indium(I) fluoride (Aem2) by r²SCAN+rVV10 => indium 5s occupation number per atom 1.5, occupied In 5s band centre relative to the VBM -2.59 eV, indium 5p occupation number per atom 0.8, occupied In 5p band centre relative to the VBM -3.80 eV, fluorine 2p occupation number per atom 5.6, occupied F 2p band centre relative to the VBM -5.21 eV
TiScO (P4/nmm) by r2SCAN meta-GGA => unscreened Drude plasma energy 2.21 eV, ħω of the lowest plasmon 7.27 eV, LSPR quality factor −ε′/ε″ (λ = 633 nm) 0.37, solar absorptance α_s (opaque) 46 %, daylight transmittance of a 10 nm film 49 %, mean interband ε″ (800–2500 nm) 38
InTlLiCl₆ (P312) by r²SCAN+rVV10 => E_form -1.4 eV atom⁻¹
CsSrPuBr6 (P-31c) by r²SCAN+rVV10 => ΔE to next VB (same spin) 0.00 eV, E_VBM − E_VBM(opposite spin) 1.88 eV
Ca2RhSi3 (Fmmm) by r2SCAN meta-GGA => calcium 3d density of states at the Fermi energy per eV per calcium atom 0.32, rhodium 4d density of states at the Fermi energy per eV per rhodium atom 0.66, silicon 3p density of states at the Fermi energy per eV per silicon atom 0.50
Ni₁₄MoTa (P4/mmm) by r2SCAN meta-GGA => tantalum site moment -0.06 μB, molybdenum site moment -0.05 μB
Al₃Ni₂Lu (P6/mmm) by r2SCAN meta-GGA => optical absorption per unit volume of a small spherical particle in water between 400 and 700 nm 20 μm²/μm³, optical absorption per unit volume of a small spherical particle in water between 700 and 1350 nm 6.3 μm²/μm³
LiGdCu2F8 (I222) by r2SCAN meta-GGA => saturation magnetic polarisation J_s 0.41 T
orthorhombic silver sulfocyanide by r2SCAN meta-GGA => average Bader volume of Ag 22.5 Å³, average Bader volume of C 10.8 Å³, average Bader volume of N 20.4 Å³, average Bader volume of S 23.6 Å³
Ba2PrRuO6 (Fm-3m) by r2SCAN meta-GGA => average Bader volume of Ba 23.8 Å³, average Bader volume of Pr 16.0 Å³, average Bader volume of Ru 9.6 Å³, average Bader volume of O 13.9 Å³
C₁₀H₁₆O (P2₁) by HSE06 hybrid DFT => theoretical E_g^dir 5.46 eV, theoretical band gap with SOC 5.42 eV
InPdCa₂ (R3m) by r²SCAN+rVV10 => real part of the dielectric function at 633 nm -4.5, imaginary part of the dielectric constant at a wavelength of 633 nm 8.2